Calculated properties

| formula | symmetry | case | theory | result |
|---|---|---|---|---|
| B3AlSb4 | Amm2 | - | PET-OMat-S (machine-learned potential) | compression modulus 74 GPa |
| AmOI | - | sheet | rev-vdW-DF2+U+SOC | ionisation energy 6.1 eV |